Within r²SCAN, Sc2TiCoPd8 (P4/mmm, tetragonal) is found to have a calculated density of 9.58 g cm⁻³, an E_hull (compound itself excluded from the hull) of 9 meV per atom, an E_coh of 4.93 eV per atom and a DOS at EF of 0.27 per eV per atom.